{"compound": "*MoI4 + *SiI3 → *MoI3 + *SiI4 on Si-terminated tetragonal-phase MoSi2(112)", "method": "RPBE//rev-vdW-DF2", "remark": "this method puts whole depositions too far uphill; an adsorbate has partly split", "reaction energy E_rxn, non-interacting separate adsorbates [eV]": -1.54}